Computed values

Task: estimate the r2SCAN result for Ge3Ru2Y [Cmcm].
Answer: bare conduction-electron plasma energy Ep 3.21 eV, lowest principal unscreened plasma frequency 2.53 eV, position of the lowest plasmon resonance 18.64 eV, solar absorptivity of the opaque material 50 %, daylight transmittance of a 10 nm film 27 % and width of the hyperbolic frequency range 0.00 eV

Q: What does r²SCAN+rVV10 give for BaSb3Zn3 [P6_3/m]?
A: The bare conduction-electron plasma energy Ep is 2.24 eV, the lowest principal unscreened plasma frequency is 2.06 eV, the position of the lowest plasmon resonance is 11.90 eV, the solar absorptivity of the opaque material is 64 %, the daylight transmittance of a 10 nm film is 46 % and the width of the hyperbolic frequency range is 0.00 eV.

Task: estimate the r2SCAN result for Ni3Bi2Se2 [R-3m].
Answer: bare conduction-electron plasma energy Ep 4.78 eV, lowest principal unscreened plasma frequency 4.71 eV, position of the lowest plasmon resonance 18.52 eV, solar absorptivity of the opaque material 41 %, daylight transmittance of a 10 nm film 19 % and width of the hyperbolic frequency range 0.00 eV

Q: What does r2SCAN give for manganese monoboride [I4_1/amd]?
A: The bare conduction-electron plasma energy Ep is 3.42 eV, the lowest principal unscreened plasma frequency is 2.91 eV, the position of the lowest plasmon resonance is 10.71 eV, the solar absorptivity of the opaque material is 44 %, the daylight transmittance of a 10 nm film is 21 % and the width of the hyperbolic frequency range is 0.00 eV.

Task: estimate the r2SCAN result for Y2RhPtGa4 [Amm2].
Answer: bare conduction-electron plasma energy Ep 4.47 eV, lowest principal unscreened plasma frequency 3.84 eV, position of the lowest plasmon resonance 14.31 eV, negative of the ratio of the real to the imaginary part of the permittivity at 633 nm 0.04, solar absorptivity of the opaque material 44 % and daylight transmittance of a 10 nm film 28 %

Q: What does r2SCAN give for MoNi6Ta [Pmm2]?
A: The bare conduction-electron plasma energy Ep is 3.23 eV, the lowest principal unscreened plasma frequency is 2.21 eV, the position of the lowest plasmon resonance is 10.12 eV, the solar absorptivity of the opaque material is 39 %, the daylight transmittance of a 10 nm film is 12 % and the width of the hyperbolic frequency range is 0.00 eV.

Q: What does r2SCAN give for Ga2InSn2 [P4/mbm]?
A: The bare conduction-electron plasma energy Ep is 8.24 eV, the lowest principal unscreened plasma frequency is 7.14 eV, the position of the lowest plasmon resonance is 12.73 eV, the negative of the ratio of the real to the imaginary part of the permittivity at 633 nm is 1.7, the solar absorptivity of the opaque material is 13 % and the daylight transmittance of a 10 nm film is 10 %.

Task: estimate the r2SCAN result for ZrPd4As2 [P42/mnm].
Answer: bare conduction-electron plasma energy Ep 3.75 eV, lowest principal unscreened plasma frequency 3.47 eV, position of the lowest plasmon resonance 16.70 eV, negative of the ratio of the real to the imaginary part of the permittivity at 633 nm 0.20, solar absorptivity of the opaque material 42 % and daylight transmittance of a 10 nm film 31 %

Task: estimate the r2SCAN result for Ga2Ni9Ti [P4/mmm].
Answer: bare conduction-electron plasma energy Ep 2.83 eV, lowest principal unscreened plasma frequency 2.43 eV, position of the lowest plasmon resonance 15.37 eV, negative of the ratio of the real to the imaginary part of the permittivity at 633 nm 0.49, solar absorptivity of the opaque material 34 % and daylight transmittance of a 10 nm film 17 %

Q: What does r2SCAN give for Ca3LaPt4 [P4/mmm]?
A: The bare conduction-electron plasma energy Ep is 4.74 eV, the lowest principal unscreened plasma frequency is 4.50 eV, the position of the lowest plasmon resonance is 10.73 eV, the negative of the ratio of the real to the imaginary part of the permittivity at 633 nm is 0.53, the solar absorptivity of the opaque material is 40 % and the daylight transmittance of a 10 nm film is 30 %.

Task: estimate the r2SCAN result for HfRu2Zn [P4/mmm].
Answer: bare conduction-electron plasma energy Ep 5.30 eV, lowest principal unscreened plasma frequency 5.11 eV, position of the lowest plasmon resonance 14.48 eV, solar absorptivity of the opaque material 43 %, daylight transmittance of a 10 nm film 41 % and width of the hyperbolic frequency range 0.00 eV

Task: estimate the r2SCAN result for Ca5Ir19P12 [P-62m].
Answer: bare conduction-electron plasma energy Ep 1.18 eV, lowest principal unscreened plasma frequency 0.94 eV, position of the lowest plasmon resonance 21.84 eV, solar absorptivity of the opaque material 51 %, daylight transmittance of a 10 nm film 25 % and width of the hyperbolic frequency range 0.00 eV